DFT results

- trigonal TiW3Co8 (P3m1): r2SCAN density of states within about 0.4 eV of the Fermi level 1.116 states/eV per atom, spin polarisation near the Fermi level -24.90 %, largest spin moment on one atom 1.593 μB
- orthorhombic CoAlY (Pnma): PBEsol density of states within about 0.4 eV of the Fermi level 0.724 states/eV per atom
- La3Te4 (I-43d): PBEsol density of states within about 0.4 eV of the Fermi level 0.730 states/eV per atom
- Co2PtSiGe (Amm2), at 4 GPa: PBEsol density of states within about 0.4 eV of the Fermi level 0.793 states/eV per atom, largest spin moment on one atom 0.848 μB
- trigonal Ru5Ni2Si2Ge2 (P3m1): mBEEF density of states within about 0.4 eV of the Fermi level 0.698 states/eV per atom
- Sr2RuMnO6 (I4/m): mBEEF (remark: not the ground state; doubtful: the run may have ended in a false, metastable or unconverged electronic or spin state) density of states within about 0.4 eV of the Fermi level 0.508 states/eV per atom, spin polarisation near the Fermi level 18.80 %
- In5GaNAs5 (Cm), at 6 GPa: TM density of states within about 0.4 eV of the Fermi level 0.102 states/eV per atom
- monoclinic C26H12Cl4GaS14 (P21/m): rVV10 (remark: doubtful: the average over energy may be far from the value at the Fermi level itself, and can even change the other way) density of states within about 0.4 eV of the Fermi level 0.056 states/eV per atom
- cubic Ir3Cd7 (Im-3m): r2SCAN density of states within about 0.4 eV of the Fermi level 0.470 states/eV per atom
- Rh3Ni3Ru2Al8 (P4/mmm), -0.5% biaxial strain in the (001) plane: v2-sregTM density of states within about 0.4 eV of the Fermi level 0.342 states/eV per atom
- orthorhombic Ti5NbCu6 (Immm), on the lattice of Ti5NbIr6: HSE06 density of states within about 0.4 eV of the Fermi level 0.790 states/eV per atom
- trigonal Nb2WSi3C6 (P3m1): PBEsol density of states within about 0.4 eV of the Fermi level 0.288 states/eV per atom
- monoclinic Hf3TaS2Te5Se (Pm), -3% biaxial strain in the (010) plane: r2SCAN density of states within about 0.4 eV of the Fermi level 0.355 states/eV per atom
- orthorhombic UTcC2 (Pnma): PBEsol density of states within about 0.4 eV of the Fermi level 1.160 states/eV per atom
- ZrTi4Te10 (P-3m1): LDA density of states within about 0.4 eV of the Fermi level 0.536 states/eV per atom
- tetragonal HfMn2Hg3 (P4/mmm): HLE17 density of states within about 0.4 eV of the Fermi level 0.661 states/eV per atom, largest spin moment on one atom 4.148 μB
- Zr3Ge4 (Cmcm): rMS-RPBEl density of states within about 0.4 eV of the Fermi level 0.411 states/eV per atom
- trigonal NbMo2SiC4 (P3m1), P3m1 order with 40% unlike pairs: PBEsol density of states within about 0.4 eV of the Fermi level 0.578 states/eV per atom, energy relative to the P3m1 order with 20% unlike pairs 24.18 meV/atom
- tetragonal Nb5Ge3 (I4/mcm), +1% biaxial strain in the (100) plane: PBEsol density of states within about 0.4 eV of the Fermi level 0.456 states/eV per atom, energy relative to the unstrained cell 3.986 meV/atom, mean in-plane stress, positive in tension 3.822 GPa
- tetragonal Pu3Ga (P4mm): PBEsol density of states within about 0.4 eV of the Fermi level 2.471 states/eV per atom, shear modulus (Hill average) 32.49 GPa, Young's modulus (Hill average) 87.21 GPa, elastic constant C11 202.0 GPa, elastic constant C12 47.32 GPa, elastic constant C13 75.70 GPa
- trigonal VPt2S2Se4 (P-3m1), spins ferromagnetic: r2SCAN+D3(BJ) density of states within about 0.4 eV of the Fermi level 0.427 states/eV per atom, spin polarisation near the Fermi level 63.10 %, largest spin moment on one atom 1.618 μB
- VTi2Si3C6 (P3m1), -1% uniaxial strain along [11-20]: HSE06 density of states within about 0.4 eV of the Fermi level 0.178 states/eV per atom
- monoclinic Au7Ag2In2 (C2/m), +1% uniaxial strain along [001]: TM density of states within about 0.4 eV of the Fermi level 0.291 states/eV per atom
- monoclinic Co2Pd5Ni5 (C2/m): r2SCAN density of states within about 0.4 eV of the Fermi level 0.983 states/eV per atom, spin polarisation near the Fermi level -72.59 %, largest spin moment on one atom 2.148 μB
- orthorhombic BaFePdP2 (F222): BLYP density of states within about 0.4 eV of the Fermi level 0.576 states/eV per atom, largest spin moment on one atom 1.943 μB
- orthorhombic Mn6B2Si (Immm), -2.4% biaxial strain in the (100) plane: LAK density of states within about 0.4 eV of the Fermi level 0.946 states/eV per atom
- monoclinic Y5Mo2O12 (C2/m), -1.5% uniaxial strain along [100]: PBEsol density of states within about 0.4 eV of the Fermi level 0.171 states/eV per atom, spin polarisation near the Fermi level 25.28 %, largest spin moment on one atom 0.309 μB, energy relative to the unstrained cell 2.214 meV/atom, uniaxial stress, positive in tension -3.409 GPa
- rhombohedral LaCuN3 (R-3m): AM05 density of states within about 0.4 eV of the Fermi level 0.712 states/eV per atom
- monoclinic Ti2SnPtS8 (P2/m), +1% biaxial strain in the (001) plane: LDA density of states within about 0.4 eV of the Fermi level 0.268 states/eV per atom
- tetragonal MoSn4 (I-42m): r2SCAN density of states within about 0.4 eV of the Fermi level 0.549 states/eV per atom
- orthorhombic Ni3GeS4 (Pmm2): HSE06 density of states within about 0.4 eV of the Fermi level 0.521 states/eV per atom
- tetragonal CoPt2Ni3Si6 (P4mm): PBEsol density of states within about 0.4 eV of the Fermi level 0.298 states/eV per atom